Computed values

The (0001) surface of Co2Se3 (R-3c) (5.2 Å film) was studied in PBEsol+SOC, where its density of states within about 0.4 eV of the Fermi level equals 0.899 states/eV per atom, its largest spin moment on one atom equals 1.455 μB and its largest orbital moment on one atom, in size equals 0.092 μB. monoclinic SrYAuSe₂S (Pm) was studied in PET-OMAD-S (machine-learned potential), where its elastic Debye temperature equals 229.8 K. Within r²SCAN+D3(BJ), the (001) surface of Ti4C2O (C2/m) (13.9 Å film) is found to have a surface energy of 2.74 J/m². Within DFT-PBEsol, Mn2Co2Ni2Au2N (Fmmm) is found to have a mean distance from Co to its nearest neighbour of 1.886 Å.